Calculated properties

A Br_S center in silver copper sulfide [Cmcm] (1 in 8) was studied in DFT-r2SCAN, where its lattice constant a equals 3.865 Å, its lattice constant b equals 7.048 Å, its lattice constant c equals 8.225 Å, its mean distance from the doped site to its 5 nearest neighbours equals 2.709 Å and its change in volume per atom equals 1.825 %. CaLaCo4As4 [P4/mmm] was studied in PET-OMat-S (machine-learned potential), where its volume equals 17.0 Å³ per atom. A Nb_Mg center in antifluorite magnesium silicide (3.85% Nb) was studied in r2SCAN+rVV10 (remark: doubtful: the moment doesn't fit the electron count, so bands are partly filled on this k-mesh), where its calculated widest gap near the Fermi level equals 0.228 eV and its calculated gap between filled and empty levels equals 0.000 eV. Measurements on undoped Mg2Si (antifluorite, Fm-3m) find a band gap of 0.77 eV (0 K). Sr5CaZn6 [Cmmm] was studied in r2SCAN+SOC, where its density of states within about 0.4 eV of the Fermi level equals 0.696 states/eV per atom. the Nb2W2Mo (1 1 0) surface [Fmm2] (6.5 Å film) was studied in r2SCAN+SOC, where its density of states within about 0.2 eV of the Fermi level equals 0.973 states/eV per atom. Within DFT-r2SCAN, Sc4N2Te3 [Pnma] is found to have an energy of formation of -1.67 eV per atom. Within DFT-HSE06, ScInZnSe3 [P21/m] is found to have a calculated band gap of 1.54 eV. A neutral V_Al center in ZrGaAl2 [P4/mmm] (32-atom cell) was studied in DFT-PBEsol, where its density of states within about 0.4 eV of the Fermi level equals 0.393 states/eV per atom. Within DFT-PBEsol, La substituting for Ba (11-fold site) in Ba2InTe4 [P21/m] (1 in 8) (remark: doubtful) is found to have a density of states within about 0.4 eV of the Fermi level of 0.131 states/eV per atom. Within DFT-HSE06, ordered Mg0.25Cd0.75O [Cmmm] is found to have a calculated widest gap near the Fermi level of 1.336 eV and a calculated gap between filled and empty levels of 1.336 eV. A Zn_Cu center in SrYCuSe3 [Cmcm] (1 in 6) was studied in r2SCAN+rVV10, where its substitution energy equals 0.72 eV. Pt5Ag6 [C2/m] was studied in PET-OMAD-S (machine-learned potential), where its energy of formation equals 0.02 eV per atom. Within rVV10, a neutral Vac_S center (site 2 of 3) in MoVS3Se [Pmm2] (24-atom cell, from the pure elements) is found to have a defect formation energy of 2.43 eV. Within DFT-HSE06, a neutral V_Zn center in Y5Zn2Bi [I4/mcm] (32-atom cell, from the pure elements) (remark: doubtful: it includes the strain energy of another functional's geometry) is found to have a defect formation energy of 1.79 eV. A (010)-oriented slab of MnPdTe4 (about 8 Å thick ({11-20} on the underlying hexagonal axes)) was studied in DFT-PBEsol (remark: doubtful), where its density of states within about 0.2 eV of the Fermi level equals 0.567 states/eV per atom and its spin polarisation near the Fermi level equals 1.45 %. Within HSEsol, Pt2Si3 [P63/mmc] is found to have a density of states within about 0.4 eV of the Fermi level of 0.230 states/eV per atom. Within r2SCAN+D3(BJ), a Te_Se center (site 4 of 5) in ordered HfS0.75Se1.25 [P3m1] (1 in 20) is found to have a lattice constant a of 3.717 Å, a lattice constant c of 24.45 Å, a mean distance from the doped site to its 3 nearest neighbours of 2.858 Å and a change in volume per atom of 0.945 %. the Al2BAs3 (0 1 0) surface [Imm2] (17.1 Å film) was studied in DFT-HSE06, where its calculated band gap equals 1.21 eV. Nb3Ir4Zn [P4/mmm] was studied in PET-OMat-S (machine-learned potential), where its volume equals 15.7 Å³ per atom. Within DFT-r2SCAN, CsNa2TaS4 [I-42m] is found to have an energy of formation of -1.42 eV per atom. A freestanding sheet of Nb2Se [P4/nmm] (2 layers) was studied in r2SCAN+D3(BJ), where its mean distance to the nearest neighbour equals 2.715 Å, its height between the outermost atoms equals 17.06 Å and its mean spacing of the layers equals 9.874 Å. A (101) film of Y3Rh2Sn (about 10 Å thick (on the ordered crystal's own axes), with Co for the outermost Rh) was studied in BLYP, where its density of states within about 0.2 eV of the Fermi level equals 0.671 states/eV per atom. KAuSe2 [P4/mbm] was studied in DFT (LDA), where its calculated widest gap near the Fermi level equals 0.782 eV and its calculated gap between filled and empty levels equals 0.782 eV. Within DFT-r2SCAN, a Zr_Ca center in Ca2MnNi3As4 [C222] (1 in 6) is found to have a lattice constant a of 5.850 Å, a lattice constant b of 5.841 Å, a lattice constant c of 9.737 Å, a mean distance from the doped site to its 16 nearest neighbours of 3.130 Å and a change in volume per atom of -1.300 %.